Crystal & Symmetry & Case & Method & Remark & Result & observed \\
\hline
cubic perovskite TlNiF3 & Pm-3m & - & r2SCAN & - & directionally averaged hole effective mass (harmonic mean) 2.047 m₀; largest single-site spin moment (m_max) 1.732 μB & - \\
Al4 B1 P5 & R3m & - & PBEsol & - & directionally averaged hole effective mass (harmonic mean) 0.337 m₀ & - \\
Ca1 Mg1 Se4 Zn2 & Imm2 & - & GLLB-SC & - & directionally averaged hole effective mass (harmonic mean) 0.838 m₀ & - \\
ordered Mg0.4Zn0.6S0.2Se0.8 & R3m & -1.5% (10-10) biaxial strain & PBEsol & - & directionally averaged hole effective mass (harmonic mean) 0.362 m₀; E_strain 3.413 meV atom⁻¹; half-trace of the in-plane stress tensor (compression negative) -1.518 GPa & - \\
C2 N2 Te3 & Pnma & +1.2% (100) biaxial strain & r2SCAN+D3(BJ) & doubtful & directionally averaged hole effective mass (harmonic mean) 0.925 m₀ & - \\
Se1 Zn1 & R-3m & - & LAK & - & directionally averaged hole effective mass (harmonic mean) 0.646 m₀ & Se1 Zn1 (phase not stated): hole mass 0.6 m_e (300 K, zincblende and wurtzite not distinguished) \\
Al2 As4 B1 In1 & Cm & - & LAK & - & directionally averaged hole effective mass (harmonic mean) 0.267 m₀ & - \\
ordered SnSe0.5Te0.5 & - & 2D form & vdW-DF3-opt2 & - & directionally averaged hole effective mass (harmonic mean) 0.125 m₀ & - \\
CS2 & P42/mnm & - & vdW-DF-cx & doubtful & directionally averaged hole effective mass (harmonic mean) 1.212 m₀ & - \\
ordered Sr5N2Se0.5S1.5 & P1 & -3% (010) biaxial strain & PBEsol & - & directionally averaged hole effective mass (harmonic mean) 1.535 m₀; E_strain 15.13 meV atom⁻¹; half-trace of the in-plane stress tensor (compression negative) -3.374 GPa & - \\
Al1 O1 & Imm2 & - & mBJ & - & directionally averaged hole effective mass (harmonic mean) 1.570 m₀ & - \\
γ-GaSe & R3m & - & rev-vdW-DF2 & - & directionally averaged hole effective mass (harmonic mean) 0.188 m₀ & GaSe (phase not stated): hole mass 0.5 m_e (density-of-states, approximate value, p-type, Hall constant) \\